First-principles data

## LaRh2Zn2B (P4/mmm, #123)
r2SCAN results
plasma energy: 3.16 eV
Fermi-surface rms average of vF: 5.25 ×10⁵ m/s
interconnect figure of merit ρλ: 26.7 ×10⁻¹⁶ Ω m²
ωp,min: 2.87 eV
maximum plasma frequency: 3.66 eV
electrical resistivity times electron mean free path (ρ·λ) for transport along the best axis: 21.3 ×10⁻¹⁶ Ω m²

## Fe3Rh (P4/mmm)
r2SCAN results
plasma energy: 5.41 eV
Fermi-surface rms average of vF: 6.83 ×10⁵ m/s
interconnect figure of merit ρλ: 13.6 ×10⁻¹⁶ Ω m²
ωp,min: 5.32 eV
maximum plasma frequency: 5.57 eV
electrical resistivity times electron mean free path (ρ·λ) for transport along the best axis: 12.2 ×10⁻¹⁶ Ω m²

## YSc2NiCu2Al3 (Amm2)
r2SCAN results
plasma energy: 4.14 eV
Fermi-surface rms average of vF: 4.00 ×10⁵ m/s
interconnect figure of merit ρλ: 12.2 ×10⁻¹⁶ Ω m²
ωp,min: 3.72 eV
maximum plasma frequency: 4.62 eV
electrical resistivity times electron mean free path (ρ·λ) for transport along the best axis: 8.96 ×10⁻¹⁶ Ω m²

## Mg6AuIn3 (P21/m, #11)
r2SCAN results
plasma energy: 5.95 eV
Fermi-surface rms average of vF: 8.92 ×10⁵ m/s
interconnect figure of merit ρλ: 13.2 ×10⁻¹⁶ Ω m²
ωp,min: 5.38 eV
maximum plasma frequency: 6.62 eV
electrical resistivity times electron mean free path (ρ·λ) for transport along the best axis: 11.2 ×10⁻¹⁶ Ω m²

## Y2SnBi (Cmcm, #63)
r²SCAN+rVV10 results
plasma energy: 2.54 eV
Fermi-surface rms average of vF: 4.47 ×10⁵ m/s
interconnect figure of merit ρλ: 37.5 ×10⁻¹⁶ Ω m²
ωp,min: 1.85 eV
maximum plasma frequency: 3.36 eV
electrical resistivity times electron mean free path (ρ·λ) for transport along the best axis: 21.0 ×10⁻¹⁶ Ω m²

## Ca6Mg5Sn (Cmmm, #65)
r2SCAN results
plasma energy: 3.66 eV
Fermi-surface rms average of vF: 5.01 ×10⁵ m/s
interconnect figure of merit ρλ: 20.0 ×10⁻¹⁶ Ω m²
ωp,min: 3.22 eV
maximum plasma frequency: 3.99 eV
electrical resistivity times electron mean free path (ρ·λ) for transport along the best axis: 16.6 ×10⁻¹⁶ Ω m²

## Mn5Si3-type pentatitanium trisilicide
r2SCAN results
plasma energy: 2.58 eV
Fermi-surface rms average of vF: 2.88 ×10⁵ m/s
interconnect figure of merit ρλ: 21.8 ×10⁻¹⁶ Ω m²
ωp,min: 2.26 eV
maximum plasma frequency: 3.13 eV
electrical resistivity times electron mean free path (ρ·λ) for transport along the best axis: 16.0 ×10⁻¹⁶ Ω m²

## La8Au2Zn (C2/m, #12)
r2SCAN results
plasma energy: 2.51 eV
Fermi-surface rms average of vF: 2.70 ×10⁵ m/s
interconnect figure of merit ρλ: 22.8 ×10⁻¹⁶ Ω m²
ωp,min: 2.21 eV
maximum plasma frequency: 2.71 eV
electrical resistivity times electron mean free path (ρ·λ) for transport along the best axis: 20.1 ×10⁻¹⁶ Ω m²

## MnNi4Si (C2/m)
r2SCAN results
plasma energy: 3.12 eV
Fermi-surface rms average of vF: 2.94 ×10⁵ m/s
interconnect figure of merit ρλ: 16.3 ×10⁻¹⁶ Ω m²
ωp,min: 2.32 eV
maximum plasma frequency: 3.55 eV
electrical resistivity times electron mean free path (ρ·λ) for transport along the best axis: 12.7 ×10⁻¹⁶ Ω m²

## La4SnSbSe2 (P2/m)
r²SCAN+rVV10 results
plasma energy: 3.07 eV
Fermi-surface rms average of vF: 6.17 ×10⁵ m/s
interconnect figure of merit ρλ: 32.2 ×10⁻¹⁶ Ω m²
ωp,min: 3.05 eV
maximum plasma frequency: 3.09 eV
electrical resistivity times electron mean free path (ρ·λ) for transport along the best axis: 31.7 ×10⁻¹⁶ Ω m²

## Ba2Au6AlBi (R-3m, #166)
r2SCAN results
plasma energy: 3.13 eV
Fermi-surface rms average of vF: 5.25 ×10⁵ m/s
interconnect figure of merit ρλ: 28.6 ×10⁻¹⁶ Ω m²
ωp,min: 2.91 eV
maximum plasma frequency: 3.24 eV
electrical resistivity times electron mean free path (ρ·λ) for transport along the best axis: 25.9 ×10⁻¹⁶ Ω m²

## La4BiSb2Te (P2/m, #10)
r²SCAN+rVV10 results
plasma energy: 3.09 eV
Fermi-surface rms average of vF: 6.62 ×10⁵ m/s
interconnect figure of merit ρλ: 34.3 ×10⁻¹⁶ Ω m²
ωp,min: 3.04 eV
maximum plasma frequency: 3.14 eV
electrical resistivity times electron mean free path (ρ·λ) for transport along the best axis: 33.6 ×10⁻¹⁶ Ω m²